Computed values

O vacancy with added 2 H near the interface of SiO2 on the polar faces of 4H-SiC, 5.0 Å deep in amorphous SiO2 measured from interface 1, SiO2 on the (0001) Si face of 4H-SiC
functional: HISS
remark: one site in one model; a metastable level in HSE06; the passivant doesn't stay bonded at the defect; the same calculation in HSE06 missed its lab check
thermodynamic charge-state transition energy (+4/+3) measured from the valence band top of 4H-SiC: 0.15 eV
thermodynamic charge-state transition energy (+2/+1) measured from the valence band top of 4H-SiC: 2.17 eV